crystal & space group & theory & formation energy [eV/atom] \\
\hline
La3As2P & P-3m1 & MACE-MPA-0 (machine-learned potential) & -1.6 \\